Compound  Space group  System  Functional  Calculated band gap Eg [eV]
MgSn₅O₆  P4mm  (001) biaxial strain, ε = +1.5%  PBE0@PBE  1.8